DFT results

1. one lithium atom on an unsupported, defect-free monolayer of GaSe, adatom binding site, substrate supercell of 64 atoms: r²SCAN+rVV10 (remark: the spin state depends on the k-mesh) E<sub>HOMO</sub> − E<sub>vac</sub> (atom side) -3.21 eV, LUMO level, with the atom-side vacuum level as zero -3.04 eV
2. one Sr atom on free-standing monolayer h-BN with a four-atom hole (one B and its three neighbours), where it lands, in a periodic sheet of 68 atoms: r²SCAN+rVV10 E<sub>HOMO</sub> − E<sub>vac</sub> (atom side) -2.55 eV, LUMO level, with the atom-side vacuum level as zero -1.99 eV
3. free-standing pristine h-BN monolayer with one W adatom, adatom binding site, substrate supercell of 72 atoms: r²SCAN+rVV10 E<sub>HOMO</sub> − E<sub>vac</sub> (atom side) -3.88 eV, LUMO level, with the atom-side vacuum level as zero -1.95 eV
4. one Sb atom on a free-standing h-BN sheet, one layer thick, with a 21.8° grain boundary built from 5-7 dislocation cores with N-N bonds, relaxed adsorption geometry, approach from above, periodic sheet of 96 atoms: r²SCAN+rVV10 (remark: the cell has a second, opposite boundary) E<sub>HOMO</sub> − E<sub>vac</sub> (atom side) -5.09 eV, LUMO level, with the atom-side vacuum level as zero -3.28 eV
5. 1T-HfSe<sub>2</sub> monolayer, free-standing, with one top-side Se point vacancy and one Mg atom, relaxed adsorption geometry, approach from above, periodic sheet of 47 atoms: r²SCAN+rVV10 (remark: the spin state depends on the k-mesh) E<sub>HOMO</sub> − E<sub>vac</sub> (atom side) -4.66 eV, LUMO level, with the atom-side vacuum level as zero -4.59 eV
6. one Zn atom on free-standing monolayer 1T-ZrS2 with one S vacancy in the upper face, where it lands from above, in a periodic sheet of 47 atoms: r²SCAN+rVV10 (remark: the spin state depends on the k-mesh) E<sub>HOMO</sub> − E<sub>vac</sub> (atom side) -5.08 eV, LUMO level, with the atom-side vacuum level as zero -4.99 eV
7. Nb adatom on a free-standing 1H-MoSe<sub>2</sub> monolayer with a V_Se2 column vacancy (top and bottom Se of the same column missing), adatom binding site, substrate supercell of 79 atoms: r²SCAN+rVV10 E<sub>HOMO</sub> − E<sub>vac</sub> (atom side) -4.82 eV, LUMO level, with the atom-side vacuum level as zero -4.24 eV
8. Co single atom on pristine 1H-phase MoSe<sub>2</sub> monolayer, free-standing, adatom binding site, substrate supercell of 81 atoms: HSE06+rVV10 on r²SCAN+rVV10 geometries E<sub>HOMO</sub> − E<sub>vac</sub> (atom side) -4.53 eV, LUMO level, with the atom-side vacuum level as zero -3.72 eV
9. one Rh atom on free-standing monolayer 1H-MoS2 with two S vacancies, one in each face and as close as they can be, at 2% biaxial tension, where it lands, in a periodic sheet of 79 atoms: HSE06+rVV10 on r²SCAN+rVV10 geometries E<sub>HOMO</sub> − E<sub>vac</sub> (atom side) -6.09 eV, LUMO level, with the atom-side vacuum level as zero -4.67 eV
10. one Ta atom on free-standing monolayer h-BN with a four-atom hole (one N and its three neighbours) whose 6 rim atoms are replaced by O, where it lands, in a periodic sheet of 68 atoms: HSE06+rVV10 on r²SCAN+rVV10 geometries E<sub>HOMO</sub> − E<sub>vac</sub> (atom side) -4.20 eV, LUMO level, with the atom-side vacuum level as zero -2.03 eV
11. one Pd atom on substrate-free monolayer 1H-MoS<sub>2</sub> with a Mo-centred vacancy complex that includes all six S neighbours, three from each face, adatom binding site, substrate supercell of 74 atoms: HSE06+rVV10 on r²SCAN+rVV10 geometries E<sub>HOMO</sub> − E<sub>vac</sub> (atom side) -6.18 eV, LUMO level, with the atom-side vacuum level as zero -5.41 eV
12. lone iridium atom on a free-standing one-layer 1T-ZrS<sub>2</sub> membrane with two S vacancies, one in each face and as near each other as possible, adatom binding site, substrate supercell of 46 atoms: r²SCAN+rVV10 (remark: the spin state depends on the k-mesh) E<sub>HOMO</sub> − E<sub>vac</sub> (atom side) -5.19 eV, LUMO level, with the atom-side vacuum level as zero -5.02 eV
13. 1T-HfSe<sub>2</sub> monolayer, free-standing, with one top-side Se point vacancy and one Mo atom, relaxed adsorption geometry, approach from above, periodic sheet of 47 atoms: r²SCAN+rVV10 E<sub>HOMO</sub> − E<sub>vac</sub> (atom side) -5.33 eV, LUMO level, with the atom-side vacuum level as zero -4.67 eV
14. lone molybdenum atom on a free-standing one-layer 1T-PtSe<sub>2</sub> membrane with two Se vacancies, one in each face and as near each other as possible, adatom binding site, substrate supercell of 46 atoms: HSE06+rVV10 on r²SCAN+rVV10 geometries E<sub>HOMO</sub> − E<sub>vac</sub> (atom side) -5.78 eV, LUMO level, with the atom-side vacuum level as zero -4.56 eV
15. single Ca adatom on a free-standing h-BN monolayer containing a single N vacancy, relaxed adsorption geometry, approach from above, periodic sheet of 71 atoms: r²SCAN+rVV10 E<sub>HOMO</sub> − E<sub>vac</sub> (atom side) -3.38 eV, LUMO level, with the atom-side vacuum level as zero -2.36 eV
16. lone aluminum adatom on suspended monolayer 1H-MoS<sub>2</sub> with one oxygen dopant replacing an S atom of the upper face, relaxed adsorption geometry, approach from above, periodic sheet of 81 atoms: r²SCAN+rVV10 (remark: the spin state depends on the k-mesh) E<sub>HOMO</sub> − E<sub>vac</sub> (atom side) -4.46 eV, LUMO level, with the atom-side vacuum level as zero -4.36 eV